{"formula": "monoclinic La2NiAgZn", "sg": "P2_1/m", "case": "(010)-oriented surface, t_film = 6.7 Å", "xc": "HISS+SOC", "WF [eV]": 3.10}